DFT results

Formula; Symmetry; Case; Method; Remark; Formation energy [eV per atom]; measured
KInCu2O4; Amm2, orthorhombic; -; LDA; -; -1.02; -
Sr2TiNbO6; P4/mmm; -; GGA-PBEsol; doubtful: it includes the strain energy of another functional's geometry; -3.22; -
SnPbSe2; P4/mmm, tetragonal; -; MACE-MPA-0 (machine-learned potential); -; -0.50; -
In4Te5O; Cm, monoclinic; -; r²SCAN; -; -0.56; -
ZnTe; F-43m; -; AM05; -; -0.41; formation enthalpy = -28.1 kcal/mol (298 K)
Ti2NbMoN4; P3m1, trigonal; -; TPSS; doubtful: it includes the strain energy of another functional's geometry; -1.15; -
delta-niobium mononitride; -; -; GGA-PBE; -; -0.98; NbN (phase not stated): formation enthalpy = -56.2 kcal/mol (298 K)
Cu3BrI2; Cm, monoclinic; Cm ordered phase; PET-MAD-S 1.6 (machine-learned potential); -; -0.34; -